{"formula": "Na3GeSe3", "sg": "#14", "xc": "r²SCAN+rVV10", "calculated direct gap Eg^dir [eV]": 2.44}
{"formula": "KGeIO6", "sg": "P312", "xc": "HSE06 hybrid DFT", "calculated direct gap Eg^dir [eV]": 4.75}
{"formula": "RbAgUSe3", "sg": "#63", "xc": "r²SCAN+rVV10", "calculated direct gap Eg^dir [eV]": 0.76}
{"formula": "Li2HgO2", "sg": "I4/mmm", "xc": "r2SCAN meta-GGA", "calculated direct gap Eg^dir [eV]": 1.42}